DFT results

calcium zinc silicide Ca<sub>2</sub>Zn<sub>3</sub>Si (space group Fmmm), (001) surface plane, terminated by a half layer of Ca, with ZnSi beneath; r²SCAN; tensile surface stress averaged over directions: 0.3 N/m
CeZnIn (space group P63/mmc), (10-10) surface, ending in half a plane of Ce over ZnIn; r²SCAN; tensile surface stress averaged over directions: 0.3 N/m
strontium zinc nitride Sr<sub>2</sub>ZnN<sub>2</sub> (space group I4/mmm), (110) surface plane, Sr<sub>2</sub>ZnN<sub>2</sub>-terminated, with Sr<sub>2</sub>ZnN<sub>2</sub> beneath; r²SCAN; tensile surface stress averaged over directions: 1.1 N/m
CdIn4P4S (space group R3m), (11-20) surface, ending in CdIn4P4S over CdIn4P4S; r²SCAN+rVV10; tensile surface stress averaged over directions: 0.4 N/m
ordered In<sub>0.75</sub>Ga<sub>0.25</sub>Sb (space group I-42m), (001) surface plane, terminated by a half layer of In, with 2 Sb beneath; r²SCAN+rVV10; tensile surface stress averaged over directions: 0.5 N/m
chalcopyrite ZnGeAs2 (space group I-42d), (101) surface, ending in half a plane of As over Zn, As and Ge; r²SCAN; tensile surface stress averaged over directions: 1.6 N/m
wolframite-type magnesium molybdate, (010) surface plane, terminated by 2 O, with Mg beneath; r²SCAN; tensile surface stress averaged over directions: 0.6 N/m
barium niobium oxide Ba<sub>4</sub>Nb<sub>2</sub>O<sub>9</sub> (space group P6<sub>3</sub>/m), (0001) surface plane, terminated by a half layer of Ba, with 3 O beneath; r²SCAN; tensile surface stress averaged over directions: 0.3 N/m
hexagonal MnPtGa (space group P63/mmc), (0001) surface, ending in half a plane of Mn over PtGa; r²SCAN; tensile surface stress averaged over directions: 0.6 N/m
β-Sr2SiO4 (space group P21/c), (001) surface, ending in Sr over O; r²SCAN; tensile surface stress averaged over directions: 0.6 N/m
RhTe6Br3 (space group R-3c), (11-20) surface, ending in Br over Te2Br2; r²SCAN+rVV10; tensile surface stress averaged over directions: 0.0 N/m
clinosafflorite (cobalt diarsenide), (010) surface plane, As-terminated, with Co beneath; r²SCAN; tensile surface stress averaged over directions: 0.2 N/m
beta-tin (space group I4<sub>1</sub>/amd), (100) surface plane, Sn-terminated, with Sn beneath; r²SCAN; tensile surface stress averaged over directions: 0.2 N/m
lanthanum cobalt boride LaCo<sub>4</sub>B<sub>4</sub> (space group P4<sub>2</sub>/n), (100) surface plane, terminated by a half layer of La, with Co beneath; r²SCAN; tensile surface stress averaged over directions: 1.1 N/m
platinum gallium phosphide Pt<sub>5</sub>GaP (space group P4/mmm), (001) surface plane, terminated by a half layer of P, with 2 Pt beneath; r²SCAN; tensile surface stress averaged over directions: 1.9 N/m
RhPt4 (space group I4/m), (101) surface, ending in half a plane of Rh over Pt; r²SCAN; tensile surface stress averaged over directions: 2.7 N/m
niobium silicide Nb<sub>3</sub>Si<sub>2</sub> (space group P4/mbm), (201) surface plane, Si-terminated, with Nb beneath; r²SCAN; tensile surface stress averaged over directions: 2.0 N/m
Cr (space group Im-3m), (100) surface, ending in Cr over Cr; r²SCAN; tensile surface stress averaged over directions: 0.2 N/m
strontium silver fluoride Sr<sub>4</sub>AgF<sub>10</sub> (space group R-3m), (01-15) surface plane, terminated by 5 F, with Sr<sub>4</sub>Ag beneath; r²SCAN; tensile surface stress averaged over directions: 1.4 N/m
A15 Cr<sub>3</sub>Ir, (110) surface plane, terminated by a half layer of Cr, with Cr and Ir beneath; r²SCAN; tensile surface stress averaged over directions: -0.8 N/m
KLi<sub>3</sub>GeO<sub>4</sub> (space group P-1), (111) surface plane, terminated by 2 Li, with Li beneath; r²SCAN; tensile surface stress averaged over directions: 0.5 N/m
europium gold antimonide EuAuSb (space group P6<sub>3</sub>/mmc), (10-12) surface plane, AuSb-terminated, with 2 Eu beneath; r²SCAN+rVV10; tensile surface stress averaged over directions: 0.8 N/m
hexagonal Laves phase TaCr<sub>2</sub>, (10-10) surface plane, terminated by a half layer of Cr, with 2 Cr and Ta<sub>2</sub>Cr beneath; r²SCAN; tensile surface stress averaged over directions: 2.5 N/m
Ta-W compound TaW<sub>7</sub> (space group P4/mmm), (001) surface plane, terminated by a half layer of TaW, with 2 W beneath; r²SCAN; tensile surface stress averaged over directions: 2.4 N/m
magnesium molybdenum sulfide MgMo<sub>3</sub>S<sub>4</sub> (space group P-1), (001) surface plane, MgS-terminated, with S beneath; r²SCAN; tensile surface stress averaged over directions: -1.7 N/m
Mg-Al compound Mg<sub>13</sub>Al<sub>14</sub> (space group Im-3m), (211) surface plane, Al-terminated, with Mg<sub>2</sub>Al<sub>2</sub> beneath; r²SCAN; tensile surface stress averaged over directions: 0.8 N/m
La-Ag-Al compound LaAg<sub>3</sub>Al<sub>2</sub> (space group P6/mmm), (11-21) surface plane, terminated by a half layer of Ag, with LaAg<sub>2</sub>Al<sub>2</sub> beneath; r²SCAN; tensile surface stress averaged over directions: 1.5 N/m
anti-ThCr2Si2-type La<sub>2</sub>BiO<sub>2</sub>, (001) surface plane, terminated by a half layer of Bi, with La beneath; r²SCAN; tensile surface stress averaged over directions: -0.6 N/m
jacobsite (manganese ferrite), (100) surface plane, terminated by a half layer of Mn, with 2 O beneath; r²SCAN+U; tensile surface stress averaged over directions: 1.1 N/m
La<sub>5</sub>B<sub>2</sub>N<sub>6</sub> (space group C2/m), (311) surface plane, LaB-terminated, with N beneath; r²SCAN; tensile surface stress averaged over directions: 1.1 N/m
La-Ni-Ga compound La<sub>2</sub>NiGa<sub>10</sub> (space group I4/mmm), (001) surface plane, terminated by a half layer of Ga, with Ga and La beneath; r²SCAN; tensile surface stress averaged over directions: 1.6 N/m
Ag2Zn (space group I4/mmm), (101) surface, ending in Ag over Zn; r²SCAN; tensile surface stress averaged over directions: 1.3 N/m